First-principles data

formula & space group & case & theory & calculated bandgap [eV] \\
\hline
Co4Fe9Mn3 & Pmmm & ε_[001] = -0.75%, uniaxial & PBEsol & 0.00 \\
ordered PbZr0.5Ti0.5O3 & P4mm & +2.4% biaxial strain parallel to (001) & LDA & 1.73 \\